Simulation summary

As4Li6LuY [No. 12] (biaxial ε∥ = +2%, (100) plane) was studied in DD-RSH-CAM+SOC, where its calculated minimum vertical band gap equals 0.595 eV.

Within BEEF-vdW, Ni2PdSc6Zn3 [No. 65] is found to have a density of states within about 0.4 eV of the Fermi energy of 0.776 states/eV per atom and an energy of mixing ΔE_mix (reference states: Sc2PdZn and Sc2NiZn, both in space group P4/mmm) of 7.560 meV/atom.

Within LDA, HfS4Zr [No. 12] (uniaxial [010] strain of -1.5%) is found to have a strain energy Es of 2.193 meV/atom and a longitudinal stress in uniaxial tension (+) or compression (−) of -2.202 GPa.

Within GGA-PBEsol, molybdenum triboride [No. 166] is found to have a volume of 9.0 Å³ per atom.

Within HSE06, Ni2Sc3Zn [No. 123] (remark: doubtful) is found to have a density of states within about 0.2 eV of the Fermi energy of 0.473 states/eV per atom.

Al5PtTaTi [No. 123] was studied in LDA, where its density of states within about 0.2 eV of the Fermi energy equals 0.749 states/eV per atom.

Within WC+SOC, GeSi4Sn3 [No. 35] (biaxial ε∥ = +4.5%, (001) plane) is found to have a density of states within about 0.2 eV of the Fermi energy of 0.064 states/eV per atom.

Within GGA-PBEsol, Al3GaN8Sc4 [No. 160] (remark: without LO-TO splitting) is found to have a highest phonon wavenumber at q = 0 (without LO–TO splitting) of 736 cm-1.

CoGe3Pt2Ti3 [No. 155] was studied in PET-OMat-S (machine-learned potential), where its volume equals 15.0 Å³ per atom.

Within GGA-PBEsol, MoRuVW [No. 216] is found to have a ΔHf of -0.06 eV/atom.

Ba2O6TlV [No. 87] was studied in GGA-PBEsol, where its volume equals 13.8 Å³ per atom.

Within HSE06, HfO6Sc2Zn [No. 146] is found to have a CBM effective mass of 1.35 mₑ.

Al4As5Ga [No. 8] was studied in HISS, where its calculated minimum vertical band gap equals 2.924 eV and its directional harmonic mean hole mass ⟨1/mh*⟩⁻¹ equals 0.245 mₑ.

Within r²SCAN, L12 MnNi3 [Pm-3m] (-1.6% biaxial strain in the (001) plane) is found to have a density of states within about 0.2 eV of the Fermi energy of 0.484 states/eV per atom, a Fermi velocity averaged over the Fermi surface of 4.640 10⁵ m/s, a spin polarization ratio near the Fermi energy of -22.36 %, a largest atomic spin magnetic moment of 3.588 Bohr magnetons, a strain energy Es of 4.987 meV/atom and an average of the two in-plane principal stresses (tension taken as positive) of -4.617 GPa. Experiment gives unstrained MnNi3 (Pm-3m) an ordered moment of 3.2 μB (for Mn, ordered alloy).

Rb4Li2BiSb [Amm2] was studied in LDA, where its volume equals 36.8 Å³ per atom.

PtTa [No. 166] was studied in PET-OMat-S (machine-learned potential) (remark: without LO-TO splitting), where its highest phonon wavenumber at q = 0 (without LO–TO splitting) equals 150 cm-1.

Within PET-MAD-S 1.6 (machine-learned potential), CGe3Si2SnZr [No. 8] (remark: without LO-TO splitting) is found to have a highest phonon wavenumber at q = 0 (without LO–TO splitting) of 725 cm-1.

Within GGA-PBEsol, Hf4N4Zr [No. 87] is found to have a volume of 12.8 Å³ per atom.

Within HSE06, BaCa2O6Se [No. 148] (biaxial ε∥ = +2%, (0001) plane) (remark: without LO-TO splitting) is found to have a highest phonon wavenumber at q = 0 (without LO–TO splitting) of 689 cm-1.

Within HSE06, BaC4CaN4S4 [No. 5] is found to have a lowest Γ-point phonon frequency excluding acoustic modes (imaginary reported as negative) of 43.07 cm-1.

Al4GaSb5 [No. 44] was studied in r²SCAN (remark: without LO-TO splitting), where its highest phonon wavenumber at q = 0 (without LO–TO splitting) equals 324 cm-1.

CuNiTe [No. 216] was studied in LDA+SOC, where its density of states within about 0.2 eV of the Fermi energy equals 0.520 states/eV per atom and its Fermi velocity averaged over the Fermi surface equals 5.732 10⁵ m/s.

Within TASK, AsBaHgNa [No. 216] is found to have a directional harmonic mean hole mass ⟨1/mh*⟩⁻¹ of 0.581 mₑ.

BBaCdFO3 [No. 174] (lattice parameters set to BaZnBO3F values) was studied in GGA-PBEsol (remark: without LO-TO splitting), where its highest phonon wavenumber at q = 0 (without LO–TO splitting) equals 1293 cm-1.